* Pd7Se4 (palladium selenide) [P21212, No. 18]: r²SCAN+rVV10 formation energy from the elements -0.30 eV per atom
* scandium tantalate [C2/m, No. 12]: r2SCAN meta-GGA formation energy from the elements -3.46 eV per atom
* Ba2ZnIn3 intermetallic [Cm, No. 8]: r²SCAN+rVV10 K0 35 GPa
* In2 P1 Sb1 [I-42d, No. 122]: HSE06 hybrid DFT calculated minimum vertical gap between the valence and conduction bands 0.76 eV, calculated band gap with SOC 0.64 eV
* Sr4ZrN4 [P-1], (1-13) surface: r2SCAN meta-GGA E_surf 0.89 J m-2
* Ba(IO3)2·H2O (20-1) surface [C2/c, No. 15]: r²SCAN+rVV10 electron affinity at the semilocal level 3.01 eV, semilocal ionization energy 7.18 eV
* nickel tantalate (110) surface [P42/mnm, No. 136]: r2SCAN meta-GGA ionization energy 6.77 eV
* TiVO3 (titanium vanadium oxide) [R3c, No. 161], neutral oxygen monovacancy (v_O), O-rich limit: r2SCAN meta-GGA formation enthalpy 6.08 eV
* Ag1 Sb1 Te1 [Pnma, No. 62]: HSE06 hybrid DFT (remark: without spin-orbit coupling) calculated E_gap 0.14 eV
* Nb15MoB16 (niobium molybdenum boride) [Cmm2, No. 35], (001) facet: r2SCAN meta-GGA E_surf 3.40 J m-2
* hexagonal perovskite Ba5Ta4O15: G₀W₀@r²SCAN calculated G₀W₀ gap 5.07 eV [experiment: optical gap 4.06 eV (undoped)]
* Hf2Fe3Si (hafnium iron silicide) [P63/mmc, No. 194], (11-20) facet: r2SCAN meta-GGA E_surf 2.54 J m-2